Simulation summary

crystal & symmetry & system & functional & remark & result \\
\hline
Ruddlesden-Popper Sr5Ti4O13 supercell (2 f.u.) containing 1 La and 1 Na on the Sr sublattice & - & lowest-energy ordering found, stress-free, space group P1, RP reference cell with a ≤ b & DFT-PBEsol & the same calculation in PBEsol on the r2SCAN+rVV10 structure missed its lab check; its symmetry isn't settled & ε∞ along a 5.75; ε^∞_bb 5.74; optical-frequency dielectric constant for E ∥ c 5.33 \\
α-Al2O3 & - & Hf–Si complex (Hf_{Al}–Si_{Al}), charge +1, spin 1/2, about C3 symmetry, nucleus: Al with 6 O at 1.81 to 2.01 Å, 3.8 Å from the atom with the most spin, mean of 3 alike & DD-PBE0 on HSE06 geometries & this charge is never the stable one; the sign means little, as η is near 1 & ²⁷Al CQ -4.16 MHz \\
gas-phase reaction BHCl2 + H2 → BH2Cl + HCl & - & - & transition-state theory with Eckart tunneling on ωB97M-V//ωB97X-D3(BJ) & this method missed its lab check on rates & common logarithm of the limiting high-pressure reaction probability per collision at 100 °C -23.1; common logarithm of the limiting high-pressure reaction probability per collision at 200 °C -18.8; common logarithm of the limiting high-pressure reaction probability per collision at 300 °C -16.1; common logarithm of the limiting high-pressure reaction probability per collision at 400 °C -14.2 \\
beta-Si3N4 (0001) (clean surface) & - & Cl atom (bonded to Ta; Cl-Ta 2.22 Å) of intact adsorbed TaCl5, adsorption density 0.67 nm⁻² & HSE06 ΔSCF on r2SCAN+rVV10 geometries & its lab check passed, but had no case like this; the surface is metastable, as it has a lower form; partly dissociated, with a bond stretched by over 18%; less sure, as electrons probably drifted into a level that the hole pulls down & Cl 2p3/2 binding energy (referenced to the vacuum level of the adsorbate-free surface, calibrated to one measured line) 205.59 eV \\
nickel silicide (Ni3Si) & Pm-3m & Ti substitutional on Ni & PBEsol on r2SCAN geometries & not checked against measurements & defect formation energy of dissolved Ti, chemical potentials fixed by bulk Ti and bulk Ni -0.02 eV \\
CCHCH2CHCCHCH2CO adsorbed on Pt(111) & - & - & optB88-vdW//rev-vdW-DF2 & the same calculation in rev-vdW-DF2 missed its lab check & formation energy referenced to gas-phase CH4, H2O and H2 7.57 eV \\
hydroxylated monoclinic HfO2(-111) surface (2.3 terminal OH/nm², 2.3 bridging OH/nm²) & - & O atom (bonded to C and Hf, and to Hf of the surface; one of 2 alike) of intact adsorbed Hf(OiPr)4, adsorption density 0.57 nm⁻² & r2SCAN on r2SCAN+rVV10 geometries & - & ground-state Bader charge of O -1.24 e; O Bader charge (core-hole state, incl. hole charge) -0.74 e; core-hole-induced increase in the adsorbate's Bader electron count (overestimates CT) 0.19; spread of initial-state O 1s binding-energy shifts over like sites (maximum minus minimum) 0.08 eV \\
AlN:Bi (P63mc, [Bi] = 1.3×10²¹ cm⁻³, 2.78% of N sites) & - & periodic dopants in charge state q = 0, undoped lattice parameters from r2SCAN, w/o SOC & HSE06 on r2SCAN geometries & not checked against measurements; other states lie between the host-like edges & calculated E_LUMO − E_HOMO of the doped cell over the sampled k-points 3.125 eV \\
Ga7AlAs8 & F-43m & Li on Ga's site, an ordered alloy, on the 24g site with 4 As neighbours at a mean 2.46 Å & DD-RSH-CAM & - & Li–As nearest-neighbour bond length for charge -1 2.39 Å; off-center distance of the Li dopant, charge state -1 0.08 Å; Li–As nearest-neighbour bond length for charge -2 2.40 Å; off-center distance of the Li dopant, charge state -2 0.06 Å \\
5 TiCl4 + 16 SiH2Cl2 → Ti5Si3 + 13 SiCl4 + 16 H2 (Ti5Si3 solid, all other species gaseous) & - & - & CCSD(T) with measured sublimation enthalpies and rev-vdW-DF2's formation energy of the solid & - & enthalpy of reaction at 298 K -1.69 eV \\
diamond cubic Si & Fd-3m & In–Ni complex (In_{Si}–Ni_{i}), minimum-energy configuration at every charge state & DFT-r2SCAN & - & minimum eigenvalue of the elastic dipole tensor P(q = -1), electron chemical potential at the VBM (positive for a defect that expands the host) 8.3 eV; intermediate principal value of the elastic dipole tensor (positive = expansive) for charge state -1, Fermi level at the VBM 8.3 eV; P1 in the -1 charge state for EF = Ev (elastic dipole principal values ordered P1 ≥ P2 ≥ P3, positive for dilatation of the crystal) 9.8 eV \\
indium zinc oxide (amorphous, 5 In per 1 Zn) & - & In atom (bonded to 6 O; 3.76 Å from the defect) at an O vacancy (charge +2; the missing O was bonded to 3 In; nearest metals In at 2.1 Å, In at 2.1 Å, In at 2.7 Å, Zn at 3.0 Å and In at 3.8 Å) & DFT-r2SCAN & not checked against measurements; a learned potential made the glass; without the cell's charged background, about 0.2 eV higher per unit of positive charge; with the core hole its sign may differ & initial-state contribution to the In 1s binding energy shift from the average over In atoms in the defect-free film -0.04 eV; In 1s binding energy shift in the initial-state approximation, relative to the same atom without the defect 0.07 eV \\
6-cation-layer free-standing (001) slab of α-PbO2-structured TiO2 (Pbcn) & - & indexed using lattice parameters 4.5, 5.5 and 4.9 Å, 2×1 simulation cell, 5 H2O per 50 Å² added to each of the two surfaces & r2SCAN+rVV10 & not checked against measurements; some molecules are loosely bound and turn easily; sensitive to the arrangement of H; the k-mesh can miss a band edge & depth of the bulk conduction band minimum below the mean vacuum level of the two faces 3.63 eV \\
β-Ga2O3 & C2/m & Ca–Si complex (Ca_{Ga}–Si_{Ga}), minimum-energy configuration at every charge state & DD-r2SCAN & the supercell may bias an open shell's anisotropy; not checked against measurements & minimum eigenvalue of the elastic dipole tensor P(q = +1), electron chemical potential at the VBM (positive for a defect that expands the host) 6.3 eV; intermediate principal value of the elastic dipole tensor (positive = expansive) for charge state +1, Fermi level at the VBM 10.4 eV; P1 in the +1 charge state for EF = Ev (elastic dipole principal values ordered P1 ≥ P2 ≥ P3, positive for dilatation of the crystal) 15.2 eV \\
first intermediate of Mo–O bond scission in MoO2(OH)-OMoO2OH (MoO3 cluster model) by H3PO4 in water & - & no further explicit waters, etchant at 1 mol/L, a path on which the metal first binds the new group; at this point: with the bond whole and a new group other than water on the metal & B3LYP-D4/C-PCM & - & Mo–O(leaving group) distance 1.919 Å \\
gaseous NbF5(py) & - & name: pentafluoro(pyridine)niobium & ωB97M-V//ωB97X-D3(BJ) & - & weight of Nb-centered 4d orbitals in the relaxed anion's excess-electron orbital 72 %; weight of F-centered 2p orbitals in the relaxed anion's excess-electron orbital 19 %; fraction of the relaxed anion's excess-electron orbital outside the occupied free-atom shells 9 %; rms radius of the anion orbital holding the extra electron after geometry relaxation 1.3 Å \\
orthorhombic Pca2₁ ZrO2 & - & on a (011) polar-phase template at +1% epitaxial strain, each phase in its own minimum-energy orientation & DFT-r2SCAN & not checked against measurements & shortest pseudocubic lattice parameter 5.073 Å; pseudocubic lattice parameter bpc, with apc ≤ bpc ≤ cpc 5.106 Å; longest pseudocubic lattice constant 5.339 Å \\
indium gallium oxide (amorphous, 2 In per 1 Ga) & - & Ga atom (bonded to 5 O; 3.12 Å from the defect) at an O vacancy holding one H (charge -1; as H on metal; the missing O was bonded to 1 In and 2 Ga; nearest metals Ga at 1.7 Å, Ga at 1.9 Å, In at 1.9 Å, In at 3.2 Å and In at 3.3 Å) & DFT-r2SCAN & not checked against measurements; a learned potential made the glass; it may ionize in a larger cell; metals trap two of the electrons, and in HSE06 such forms are almost never as stable as charge +1; without the cell's charged background, about 0.2 eV higher per unit of positive charge; with the core hole its sign may differ & initial-state contribution to the Ga 1s binding energy shift from the average over Ga atoms in the defect-free film 0.02 eV; Ga 1s binding energy shift in the initial-state approximation, relative to the same atom without the defect -0.01 eV \\
monolayer-H-covered 4H-SiC(000-1), one H per top-layer C atom & - & etch step (*Si)3CH + O(g) → (*Si)3C• + OH(g) (O• taking H), 0.98 nm² slab cell & rev-vdW-DF2//r2SCAN+rVV10 & r2SCAN+rVV10 missed its lab check on barriers; on the hexagonally stacked one of this polytype's two terraces; semilocal DFT tends to lower or remove radicals' barriers; the gas has taken charge in one state, which semilocal DFT tends to put too low & intrinsic activation energy (relative to the adsorbed reactant) 0.01 eV \\
uncoated MgO(100) substrate & - & ordered monolayer of the sulfonic acid C12H26O3S (R-SO3H → RSO3* + H*, R = dodecyl, H* on a surface anion), Γ = 4.55 molecules nm⁻², 2/cell & rev-vdW-DF2 & this kind of calculation missed its lab check; such changes were mostly too negative & WF shift vs. uncoated substrate (flat-band vacuum-level step) 1.29 eV \\
adsorbate-free Ir (111) facet & - & C atom (bonded to H and 2 C, and to Ir of the surface; C-C 1.45 to 1.50 Å, C-surface Ir 2.18 Å) of intact adsorbed Ir(acac)3, adsorption density 0.63 nm⁻² & PBEsol ΔSCF on r2SCAN+rVV10 geometries & not checked against measurements & core-level C 1s binding-energy shift (relative to C bonded to H and 2 C in gaseous Ir(acac)3, after adding the adsorbate-free surface's work function) 0.27 eV \\
HfO4Si & I4_1/amd & Sb substitutional on Hf, charge 0, spin 1/2, about D2d symmetry, nucleus: O with 1 Si at 1.63 Å, 1 Sb at 2.15 Å and 1 Hf at 2.23 Å, 2.15 Å from the atom with the most spin, mean of 4 alike & DD-PBE0 on HSE06 geometries & this charge is never the stable one & isotropic hyperfine interaction with the oxygen-17 nucleus -89.3 MHz; anisotropic part b of the ¹⁷O hyperfine interaction (A∥ = a_iso + 2b) -13.9 MHz; ∫(ρ↑ − ρ↓) dV over the atom's Voronoi cell 0.086 electrons \\
N-adsorbed Mo(211) (θ = 2.1 N/nm², initially adsorbate-free surface) & - & reaction N(g) → N(surface), 0.97 nm² slab cell & r2SCAN+rVV10 & this method missed its lab check; its electronic state is in doubt; r2SCAN+rVV10's magnetism here may be an artefact & integral reaction energy at this coverage, averaged from zero coverage -6.44 eV \\
CH3CC adsorbed on Ru/Si-terminated CsCl-type RuSi(110) precovered with 14.4 Si per nm² & - & 0.97 nm² cell & rev-vdW-DF2 & this method missed its lab check on clean surfaces & energy of formation from CH4(g) and H2(g) 3.57 eV; ΔΔE_ads vs. clean surface (positive = weaker binding) 0.03 eV \\
wurtzite GaN & P6_3mc & Sc–vacancy complex (Sc_{Ga}–V_{Ga}), charge -1, spin 1, about Cs symmetry, nucleus: Ga with 4 N at 1.92 to 1.96 Å, 1.92 Å from the atom with the most spin, mean of 2 alike & DFT-HSE06 & - & ⁶⁹Ga quadrupole coupling constant 13.2 MHz; ηQ 0.21; ∫(ρ↑ − ρ↓) dV over the atom's Voronoi cell -0.005 electrons; l = 0 projected spin population in the atom's PAW sphere -0.006 electrons; l = 1 component of the spin population in the atom's PAW sphere -0.011 electrons; d-orbital spin population in the atom's PAW sphere 0.009 electrons \\
indium zinc oxide (amorphous, 1 In per 3 Zn) & - & In atom (bonded to 6 O; 3.21 Å from the defect) at an O vacancy with one H 2.4 Å away (charge -1; as H on metal; the missing O was bonded to 1 In and 3 Zn; the metals nearest to the vacant site are In at 1.7 Å, Zn at 1.8 Å, Zn at 2.0 Å, Zn at 2.3 Å and In at 3.3 Å) & DFT-r2SCAN & not checked against measurements; a learned potential made the glass; it may ionize in a larger cell; metals trap two of the electrons, and in HSE06 such forms are almost never as stable as charge +1; without the cell's charged background, about 0.2 eV higher per unit of positive charge; with the core hole its sign may differ & initial-state contribution to the In 1s binding energy shift from the average over In atoms in the defect-free film -0.74 eV; In 1s binding energy shift in the initial-state approximation, relative to the same atom without the defect -0.04 eV \\
ordered Hf0.5Zr0.5O2 & Pc & C–Y complex (C_{O}–Y_{Zr}), polar orthorhombic phase, Hf and Zr in alternate (001) planes, charge +2, spin 1/2, on the O site with 2 Hf and 2 Zr at a mean 2.19 Å, about C1 symmetry, nucleus: Hf with 6 O at 2.02 to 2.30 Å and 1 C at 2.26 Å, 2.26 Å from the atom with the most spin & PBEsol on HSE06 geometries & - & ∫(ρ↑ − ρ↓) dV over the atom's Voronoi cell 0.077 electrons \\
OH⁻(aq) with N(CH3)4⁺(aq) cleaving the Si-Si bond of SiF2-Si on an edge of a ten-atom silicon cluster capped with H modelling a (100) surface & - & associative route in 1 M pre-associated etchant with 3 extra explicit solvent waters & LC-ωPBE-D3(BJ)/SMD//B3LYP-D4 & this method missed its lab check & complexation free energy at 25 °C (reactant complex minus separated reactants) 27.5 kJ mol⁻¹; free energy of intermediate 1 (adduct) at 25 °C with respect to the separated reactants -59.0 kJ mol⁻¹; Gibbs free energy ΔG at 25 °C of the second transition state, in which the Si–Si bond breaks, referenced to infinitely separated reactants -21.8 kJ mol⁻¹; second-intermediate free energy referenced to the free reactants (bond broken, entering group bonded to the centre, 25 °C) -29.3 kJ mol⁻¹; Gibbs free energy of TS3 (H transfer) relative to the separated reactants at 25 °C -31.2 kJ mol⁻¹; Gibbs energy ΔG of the post-reactive complex relative to the reactants at infinite separation (25 °C) -146.2 kJ mol⁻¹ \\
monolayer MoS2 & - & one impact of a neutral 25 eV Cl atom, normally incident, aimed 1.44 Å from one top-layer S atom and 1.89 Å from another, substrate temperature 0 K, depths relative to the highest substrate atom, negative above it & r2SCAN molecular dynamics & one trajectory, not a mean & projectile depth position (t = 0.8 fs) -3.41 Å; projectile depth position (t = 6.1 fs) -2.78 Å; projectile depth position (t = 11.5 fs) -2.15 Å; projectile depth position (t = 16.9 fs) -1.52 Å; projectile depth position (t = 22.6 fs) -0.90 Å; projectile depth position (t = 25.5 fs) -0.63 Å \\
a-In–Ga–Zn–O with cation ratio In:Ga:Zn = 5:1:3 & - & O atom (bonded to 2 In and 1 Ga; 3.36 Å from the defect) at an O vacancy (charge 0; the missing O was bonded to 3 In and 1 Zn; nearest metals Zn at 1.7 Å, In at 2.0 Å, In at 2.2 Å, In at 2.8 Å and Zn at 3.0 Å) & HSE06 on r2SCAN geometries & such values missed their lab check; a learned potential made the glass; it may ionize in a larger cell & ¹⁷O C_Q 6.23 MHz \\
rutile SnO2 & P42/mnm & C on O's site, charge +3, spin 1/2, about C1 symmetry, nucleus: O with 1 C at 1.38 Å and 2 Sn at 2.25 to 2.29 Å, 1.38 Å from the atom with the most spin & PBEsol on HSE06 geometries & this charge is never the stable one; a lower, rearranged state exists & isotropic hyperfine interaction with the oxygen-17 nucleus -1.39 MHz; anisotropic part b of the ¹⁷O hyperfine interaction (A∥ = a_iso + 2b) -7.33 MHz; ¹⁷O NQCC -7.21 MHz; ∫(ρ↑ − ρ↓) dV over the atom's Voronoi cell 0.046 electrons \\
one phosphorus atom on free-standing monolayer hexagonal BN with a six-atom pore (one missing hexagon) & - & - & RPBE-D3(0) on r2SCAN+rVV10 geometries & barely checked against measurements & adsorption energy E_ads at the most favourable site (referenced to the free atom, positive means bound) 5.36 eV; ΔE vs a pristine-sheet adatom (deepest site) -5.22 eV \\